| crystal | space group | case | functional | remark | result |
|---|---|---|---|---|---|
| Ba2PbNb2O8 | R-3m | - | r²SCAN | - | hole mass (harmonic mean over directions) 1.007 m_e |
| rhombohedral Sc4Au3Ge(10-10) slab | R-3m | 4.1 Å slab | HSE06 | doubtful: it includes the strain energy of another functional's geometry | surface energy 1.29 J/m2 |
| orthorhombic VSe5 | Cmcm | 2D slab, number of layers: 1 | MS-B86bl | doubtful: the k-mesh, or the interpolation on it, may be too coarse | density of states within about 0.2 eV of the Fermi level 0.108 states/eV per atom |
| rock-salt SnSe | Fm-3m | Lu substituting for Sn, 1 in 16 | vdW-DF2 | doubtful | substitution energy -2.51 eV |
| cubic MnCo2Pb | Fm-3m | - | PBEsol | - | magnetic moment 1.27 μB/atom |
| InGaO2 | R-3m | (10-10) surface, 3.5 Å film | LDA | - | theoretical band gap 0.00 eV |
| Ta3V2C5 | C2/m | - | r²SCAN | - | density of states within about 0.2 eV of the Fermi level 0.319 states/eV per atom |
| orthorhombic Pt2Pd5Al | Pbam | - | r²SCAN | - | density of states within about 0.4 eV of the Fermi level 0.985 states/eV per atom |
| trigonal HfNb2C3 | P-3m1 | Ta_{Nb} center, 1 of 8 replaced | HSE06 | - | substitution energy -0.17 eV |
| FeW3 | Fm-3m | (110) surface, 4.4 Å film | rVV10 | - | density of states within about 0.2 eV of the Fermi level 1.219 states/eV per atom; spin polarisation near the Fermi level 20.87 %; largest spin moment on one atom 1.407 μB |
| tetragonal Nb8In | I4/mmm | - | r²SCAN | - | density of states within about 0.2 eV of the Fermi level 0.989 states/eV per atom |
| triclinic Pb4Sn2Mg2Te7S | P1 | - | HSE06 | - | volume 31.3 Å³/atom |
| trigonal GaAl3N3As | P3m1 | - | r²SCAN | - | formation energy -0.80 eV/atom |
| orthorhombic CaInCl3 | Cmcm | Zn_{In} center, 1 of 6 replaced | r²SCAN+rVV10 | - | lattice constant a 4.028 Å; lattice constant b 13.23 Å; lattice constant c 10.32 Å; change in volume per atom -0.375 % |
| orthorhombic EuSeO3Cl | Pnma | Cr_{Se} center, 1 of 4 replaced | r²SCAN | doubtful: the run may have ended in a false, metastable or unconverged electronic or spin state | density of states within about 0.4 eV of the Fermi level 0.385 states/eV per atom; spin polarisation near the Fermi level 99.97 %; largest spin moment on one atom 6.314 μB |
| CaTiF6 | - | (001) film, about 8 Å thick, with Br for the outermost F | r²SCAN | - | ionization potential 7.89 eV |
| monoclinic strontium metavanadate (SrV2O6) | C2/c | - | PET-OMat-S (machine-learned potential) | - | lowest optical phonon at the zone centre (negative if imaginary) 26.89 cm⁻¹ |
| CaO2 | - | (001) film, about 14 Å thick, with Mg for the outermost Ca | LDA | - | ionization potential 5.30 eV |
| orthorhombic Mg2Y3Au2AgIn(110) slab | Amm2 | 7.7 Å slab | r²SCAN | - | mean distance to the nearest neighbour 2.836 Å; distance between the film's outermost nuclei 6.777 Å; shortest distance between two atoms 2.738 Å |
| monoclinic Ba2InTe4(001) slab | P2_1/m | 9.3 Å slab | r²SCAN+SOC | - | surface energy 0.28 J/m2 |
| trigonal Ti2Co4Al3 | P-3m1 | Sn_{Al} center (14-fold site), 1 of 12 replaced | PBEsol | - | density of states within about 0.4 eV of the Fermi level 0.701 states/eV per atom; net spin moment of the cell 5.244 μB; largest spin moment on one atom 0.616 μB |
| C15 ScNi2 | - | Hf_{Sc} center, 1 of 8 replaced | revTPSS | doubtful: it includes the strain energy of another functional's geometry | substitution energy -0.01 eV |
| BaPdInSn2 | I4mm | (100) surface, 7.3 Å film | r²SCAN+SOC | doubtful | density of states within about 0.2 eV of the Fermi level 0.499 states/eV per atom |
| tetragonal Cd2Zn3S4Se(100) slab | I-4m2 | 3.9 Å slab | PBEsol | - | mean distance to the nearest neighbour 2.307 Å; distance between the film's outermost nuclei 2.794 Å; shortest distance between two atoms 2.233 Å |